amorphous TiO₂ film surface with an areal OH density of 4.1/nm², reaction Ru(tmm)(CO)3 → Ru(tmm)(CO)2* + CO (Ru(tmm)(CO)3 = tricarbonyl(trimethylenemethane)ruthenium) at a full inhibitor layer of (dimethylamino)trimethylsilane (bound by SiMe3(NMe2) + H* → SiC3H9* + C2H7N; 3.4 per nm²), 1.46 nm² cell; r²SCAN+rVV10 (remark: an unconfirmed saddle; one patch of a glass that a learned potential made); Bader partial charge on the reacting O atom in the transition-state structure -1.17 e
phosphosilicate glass (PSG) with P:Si = 1:8 (Si₃₂P₄O₇₄ model), one NH3 molecule, at one cell's lowest site, centred 2.41 Å from the nearest atom of the undisturbed glass, closest contact H to O 1.80 Å; r²SCAN on r²SCAN+rVV10 geometries (remark: not checked against measurements; the glass is a bond-switching model); gas insertion energy E_ins (w.r.t. the free gas, negative for binding) -0.45 eV
gas-phase reaction Hf(N(CH3)2)3Cp + HOSiH2OSiH2OH → Hf(OSiH2OSiH2OH)(N(CH3)2)3 + CpH, path: proton relay through the neighboring OH; second reactant: a molecular model of a pair of neighbouring silanols; surface modeled: silica; transition-state theory with Eckart tunneling on ωB97M-V//ωB97X-D3(BJ) (remark: not checked against measurements; the direct proton transfer may be lower); decadic logarithm of the reaction rate constant in cm³ per molecule per second at 100 °C in the high-pressure limit -29.5; decadic logarithm of the reaction rate constant in cm³ per molecule per second at 200 °C in the high-pressure limit -27.1; decadic logarithm of the reaction rate constant in cm³ per molecule per second at 300 °C in the high-pressure limit -25.5; decadic logarithm of the reaction rate constant in cm³ per molecule per second at 400 °C in the high-pressure limit -24.3
interstitial H in amorphous InGaZnO4 of low density (5.53 g/cm³), 168-atom sample no. 8, Fermi level at the conduction band minimum, against ½H2; DD-PBE0 (remark: a learned potential made the glass; the activation energy is too high, to judge by measurements); E_f + Em (lowest formation energy, long-range migration barrier), q = +1 1.00 eV
amorphous SiO₂ film surface with an areal OH density of 4.1/nm², reaction O-H* + Al(iBu)3 → O-Al(iBu)2* + isobutane (Al(iBu)3 = triisobutylaluminium), 1.45 nm² cell; rev-vdW-DF2//r²SCAN+rVV10 (remark: r2SCAN+rVV10 missed its lab check on barriers; one patch of a glass that a learned potential made; the adsorbed and transition states count from slightly different forms of the surface; the reference surface relaxed to a lower form; the slab has a lower form); barrier height measured from the adsorbed state 0.38 eV
gas-phase reaction Sn(hmds)2 + H2O → Sn(hmds)(OH) + SiMe3(NHSiMe3), hmds: bis(trimethylsilyl)amido; transition-state theory on ωB97M(2)//PBE0-D3(BJ) (remark: not checked against measurements; the reactants first form a complex; the barrier from the reactants' complex may be much higher); log10 of the effective first-order rate constant in s⁻¹ for 100 Pa of coreactant at 200 °C 2.7; log10 of the effective first-order rate constant in s⁻¹ for 100 Pa of coreactant at 300 °C 2.6; log10 of the effective first-order rate constant in s⁻¹ for 100 Pa of coreactant at 400 °C 2.4
Al₂NiSc in Cmcm; TASK (remark: not checked against measurements); (ρ₀λ)_a, constant mean free path 11.6 ×10⁻¹⁶ Ω m²; ρ₀λ product along b (constant mean free path approximation) 17.0 ×10⁻¹⁶ Ω m²; resistivity–mean free path product for transport along c, constant-λ approximation 24.7 ×10⁻¹⁶ Ω m²; product of bulk resistivity and electron mean free path, averaged over current directions, with constant mean free path 16.1 ×10⁻¹⁶ Ω m²
TiN (100), bare, reaction PhSH → SPh* + H* (by S-H scission, on the surface's metal atoms; PhSH = benzenethiol), 1.16 nm² cell, gas at 10 Pa; transition-state theory on r²SCAN+rVV10 (remark: this method missed its lab check on sticking probabilities; a structure isn't fully relaxed; with estimated vibrations); kB T² d ln k/dT for the reaction from the adsorbed state at 250 °C 0.21 eV; log10 of the prefactor of the reaction from the adsorbed state in s⁻¹ at 250 °C 12.6; lg(k/s⁻¹) for the reaction starting from the adsorbed state, 250 °C 10.6; log kb (base 10, backward reaction, s⁻¹) at 250 °C 2.6; log10 of the reaction probability per impingement at T = 250 °C 0.0
polar orthorhombic (Pca21) ZrO2 with Ge on 12.5% of the cation sites, with the dopants clustered on neighbouring sites, stress-free, Zr28Ge4O64 cell, uniform polarization reversal with oxygen crossing the cation planes, through Pbcm; r²SCAN+rVV10; transition-state volume per cation 32.46 Å³; computed band gap (at the transition state) 3.95 eV
Si₄O₅N₂/Si(001) interface, Si dangling bond (backed by three Si, a model of the Pb1 centre) near the interface, 1.0 Å into the Si from interface 2, total charge +1, reaction: Si-H + H on an anion → bare Si + H2; r2SCAN meta-GGA (remark: one path at one site in one model; the H2 is bound to the site; the same calculation in HSE06 missed its lab check); initial-state energy EIS referenced to an isolated neutral DB, H₂(g) and a hole at the silicon valence band edge -0.07 eV; transition-state energy relative to the isolated neutral dangling bond, gas-phase H₂ and a hole at the Si valence-band maximum 0.42 eV; E_final − [E(isolated DB⁰) + E(H₂, gas) + E(h⁺ at Si VBM)] 0.29 eV
RP-phase Ca₂HfO₄, stress-free, space group Pbca, the ideal Ruddlesden-Popper cell's axes a ≤ b; DFT-LDA (remark: not checked against measurements); mean interoctahedral B–X–B bond angle 146.7 deg; maximum absolute deviation of the lattice angles α, β, γ from 90° 1.5 deg
amorphous HfO₂ film surface with an areal OH density of 6.7/nm², reaction HfCl4 → HfCl3* + Cl* at a full inhibitor layer of ethanethiol (bound by EtSH + OH* → C2H5S* + H2O; 3.3 per nm²), 1.19 nm² cell, gas at 10 Pa; transition-state theory on rev-vdW-DF2//r²SCAN+rVV10 (remark: not checked against measurements; from a constrained structure, not a true saddle; one patch of a glass that a learned potential made; the top may be a constrained point on the way into the layer; with estimated vibrations); lg(k/s⁻¹) for the reaction starting from the adsorbed state, 250 °C 2.2
an adlayer of SiH on W(110), 1.14 nm² cell; r²SCAN+rVV10//rev-vdW-DF2; mean formation energy per adsorbate at 0.9 per nm², against SiH₄(g) and H₂(g) -1.90 eV; mean formation energy per adsorbate at 2.6 per nm², against SiH₄(g) and H₂(g) -1.92 eV; mean formation energy per adsorbate at 5.3 per nm², against SiH₄(g) and H₂(g) -1.93 eV; mean formation energy per adsorbate at 7.9 per nm², against SiH₄(g) and H₂(g) -1.90 eV; mean formation energy per adsorbate at 10.5 per nm², against SiH₄(g) and H₂(g) -1.70 eV; mean formation energy per adsorbate at 12.3 per nm², against SiH₄(g) and H₂(g) -1.45 eV
N–Si bond scission of SiN* to N* + Si* over the Al termination of Al₃Ta(110); harmonic transition-state theory on optB88-vdW//rev-vdW-DF2 (remark: the same calculation in rev-vdW-DF2 missed its lab check on barriers); log10 of the forward rate constant in s⁻¹ at 200 °C 3.4; log10 of the forward rate constant in s⁻¹ at 300 °C 5.0; log10 of the forward rate constant in s⁻¹ at 400 °C 6.2
PH3 adsorbed on amorphous Al2O3 with 7.2 F per nm², coverage 0.90 per nm², intact; RPBE-D3//r²SCAN+rVV10 (remark: not checked against measurements; one small patch, and a learned potential made the glass; the surface is metastable, as it has a lower form); adsorbate binding energy Eb (more negative = stronger binding) -0.81 eV
oxygen vacancy near the a-Al₂O₃/a-In₃GaZn₂O₈ interface, 6.7 Å into the amorphous In3GaZn2O8 from interface 2, total charge +1, reaction: H in the O vacancy → the vacancy + H on a nearby anion; r²SCAN + transition-state theory with a kT/h prefactor (remark: one path at one site in one model; the products have a lower arrangement; not checked against measurements); common logarithm of the zero-point-corrected back-reaction rate in s⁻¹ at 125 °C 10.9; common logarithm of the zero-point-corrected back-reaction rate in s⁻¹ at 400 °C 11.9
(110)-oriented silicon terminated with one hydrogen per topmost surface atom, reaction SiH4 → SiH3* + H* (opening one of the surface's Si-Si bonds), 1.25 nm² cell, gas at 10 Pa; transition-state theory on ωB97M-V//r²SCAN+rVV10 (remark: r2SCAN+rVV10 missed its lab check on sticking probabilities; with estimated vibrations); lg(k/s⁻¹) for the reaction starting from the adsorbed state, 250 °C -16.6
decomposition of surface-bound CH₂CHCHC to surface-bound CHCHCHC and hydrogen adatom on Rh(111); rev-vdW-DF2; C–H distance in the transition state, breaking bond 1.62 Å; imaginary frequency of the transition state (magnitude, rigid slab) 774 1/cm; net Bader charge on the adsorbate in the activated complex -0.46 e; zero-point energy correction to the forward activation energy -0.17 eV
β-Ga₂O₃, defect pair of substitutional N on the O site and a Ga interstitial, charge 0, on the O site with 3 Ga at 1.84 to 1.94 Å, atom: N with 4 Ga at 1.88 to 1.98 Å, part of the defect; r²SCAN ΔSCF (remark: such values missed their lab check); N 1s core-level shift with respect to N_O in the -1 charge state 1.17 eV; N 1s initial-state CLS vs. N_O (q = -1) 1.15 eV; N 1s XPS shift due to final-state effects (referenced to nitrogen substituting for oxygen in the -1 charge state) 0.02 eV
amorphous WO₃ with 4.1 OH/nm² (model of the native oxide on W), reaction butanal → C4H7O* + H* (by C-H scission), 1.46 nm² cell; optB88-vdW//r²SCAN+rVV10 (remark: not checked against measurements; one patch of a glass that a learned potential made); E(adsorbed products) − E(separated reactants) -0.19 eV
S on the Si sublattice at the Σ5 (310)[001] symmetric tilt GB of CoSi₂ with the fluorite structure, substituting on the most compressed Si site, one solute atom per 0.89 nm²; r2SCAN meta-GGA (remark: not checked against measurements); solute binding energy relative to a substitutional site in bulk CoSi₂, negative if bound -0.09 eV
gaseous InMe(OiPr), name: isopropoxo(methyl)indium; B2GP-PLYP-D3(BJ)//ωB97X-D3(BJ) (remark: not checked against measurements); first vertical ionization energy 7.22 eV; adiabatic ionisation energy 6.32 eV; vertical EA 1.29 eV; AEA 1.75 eV; vertical detachment energy (VDE) of the anion 2.08 eV
Ir in Fm-3m, interstitial F; r2SCAN meta-GGA; ΔV_rel, 216-site supercell 15.0 Å³; shortest defect–Ir distance 2.01 Å; QTAIM charge of the F defect atom -0.66 e
amorphous 1:3:6 indium-gallium-zinc oxide, O atom (bonded to 2 In and 2 Zn; 3.68 Å from the defect) at an O vacancy holding one H (charge -1; as H on metal; the missing O was bonded to 1 In and 2 Zn; nearest metals Zn at 1.8 Å, In at 2.1 Å, Zn at 2.8 Å, Zn at 2.8 Å and Zn at 3.0 Å); HSE06 on r²SCAN geometries (remark: such values missed their lab check; a learned potential made the glass; it may ionize in a larger cell; metals trap two of the electrons, and in HSE06 such forms are almost never as stable as charge +1); ¹⁷O quadrupolar coupling constant C_Q 2.57 MHz